First-principles data

When polar Pca2₁ ZrO2 containing Zn on 3.12% of cation sites together with compensating O-site vacancies on 1.56% of O sites ((001) film at +2% biaxial strain, one quasi-random Zr31ZnO63 cell) is calculated with r2SCAN+rVV10, the mean BEC of Zn is 2.39 e, the mean BEC of Zr is 5.34 e and the mean BEC of O is -2.67 e. When Hf0.5Zr0.5O2:(Zn,W) in the polar Pca2₁ phase, on 6.25% and 6.25% of cation sites respectively (stress-free, one quasi-random Hf14Zr14Zn2W2O64 cell) is calculated with r2SCAN+rVV10, the mean BEC of Zn is 2.59 e, the mean BEC of Hf is 5.28 e, the mean BEC of Zr is 5.35 e, the mean BEC of W is 6.67 e and the mean BEC of O is -2.62 e. When wurtzite ZnS with 8.33% Cd on the cation sublattice (stress-free, one quasi-random Zn44Cd4S48 cell) is calculated with r2SCAN+rVV10, the mean Born effective charge of Zn, ⊥ c is 1.93 e, the mean Z*33 of Zn (3 ∥ c) is 2.03 e, the mean Born effective charge of Cd, ⊥ c is 2.03 e, the mean Z*33 of Cd (3 ∥ c) is 2.13 e, the mean Born effective charge of S, ⊥ c is -1.94 e and the mean Z*33 of S (3 ∥ c) is -2.04 e. We ran r2SCAN+rVV10 on tetragonal (P42/nmc) ZrO2 with Zn on 6.25% of the cation sites and W on 6.25% of the cation sites (stress-free, one quasi-random Zr28Zn2W2O64 cell) (remark: the tetragonal cell is distorted, and is tetragonal only on average) and found that its mean BEC of Zn is 2.48 e, its mean BEC of Zr is 5.42 e, its mean BEC of W is 6.83 e and its mean BEC of O is -2.66 e. When wurtzite Zn0.67Mg0.33O with Sc on 8.33% of the cation sites and compensating vacancies on 4.17% of the cation sites (stress-free, one quasi-random Zn26Mg16Sc4O48 cell) is calculated with r2SCAN+rVV10, the mean Born effective charge of Zn, ⊥ c is 2.01 e, the mean Z*33 of Zn (3 ∥ c) is 2.05 e, the mean Born effective charge of Mg, ⊥ c is 1.89 e, the mean Z*33 of Mg (3 ∥ c) is 2.03 e, the mean Born effective charge of Sc, ⊥ c is 3.16 e and the mean Z*33 of Sc (3 ∥ c) is 3.54 e.